First-principles data

rVV10 run on Hf1 S3 Se1 Sn1 (P-1), N_S defect (site 1 of 3), 1 in 12 finished: substitution energy = 2.9 eV
hybrid DFT (HSE06) run on CdZn4Te5 (Cm), (010) surface, 6.5 Å film finished: mean distance to the nearest neighbour = 2.630 Å, distance between the film's outermost nuclei = 4.906 Å, shortest distance between two atoms = 2.592 Å